Simulation summary

rVV10 gives HfTaSnSe6 (No. 156) (remark: without LO-TO splitting) a top zone-centre optical mode of 250 1/cm. MACE-MPA-0 (machine-learned potential) gives Sr2RuAlO6 (No. 225) (biaxially strained by +1% in the (001) plane) (remark: not the ground state) a lowest optical-branch frequency at the BZ center (negative for an imaginary mode) of -46.82 1/cm. r²SCAN+SOC predicts that Ti7InN2 (No. 225) has a computed band gap Eg of 0.00 eV. PET-OMAD-S (machine-learned potential) gives Rb2NaKH4 (No. 65) a B0 of 14 GPa. GGA-PBEsol gives WMo2 (No. 67) (same cell size and shape as NbMo2) a D(E) averaged from about 0.2 eV below to about 0.2 eV above EF of 0.595 states/eV per atom, a direction-averaged ωp of 7.595 eV and a mean ρ0 × λ over crystal directions of 7.259 10⁻¹⁶ Ω m². HSE predicts that SnGe3Si6 (No. 44) (biaxially strained by +1.5% in the (100) plane) has a mean atomic volume of 22.7 Å3/atom. r²SCAN predicts that CoGa2Se4 (I-42m) has a mean atomic volume of 23.8 Å3/atom. r²SCAN+SOC predicts that Ta4NbN5 (P-6m2) has an E_form of -1.32 eV atom⁻¹. r²SCAN predicts that Zn4Pt2InAl (P-6m2) has an E_form of -0.42 eV atom⁻¹. HSE gives Y4AlGa3O12 (No. 2) a crystal density of 6.056 g/cc, an average nearest-neighbor distance ⟨dNN⟩ of 2.003 Å, a lattice parameter a of 5.228 Å, a b of 5.484 Å, a c-axis lattice parameter of 7.497 Å and a mean nearest-neighbour (NN) distance of gallium for a coordination number of 6 of 1.984 Å. PET-MAD-S 1.6 (machine-learned potential) gives SnZrCl6 (No. 148) (uniaxial [0001] strain of +1.6%, laterally clamped) a strain energy per atom of 0.732 meV/atom and a uniaxial stress (+ tensile, − compressive) of 0.497 GPa. TM gives YRhAu2 (No. 123) an E_form of -0.64 eV atom⁻¹. r²SCAN predicts that In3Al2P4Sb (No. 160) (biaxially strained by +4.5% in the (0001) plane, cell otherwise fixed) has an average nearest-neighbor distance ⟨dNN⟩ of 2.558 Å, a shortest Sb nearest-neighbour distance of 2.689 Å and a maximum first-shell bond length around antimony of 2.762 Å. r²SCAN-L gives Pb4CdS3Se2 (No. 107) a computed band gap Eg of 0.51 eV. WC gives KAlSe2 (No. 5) a mean atomic volume of 34.0 Å3/atom. HISS gives Zr3Zn (No. 47) a lowest optical-branch frequency at the BZ center (negative for an imaginary mode) of 112.9 1/cm.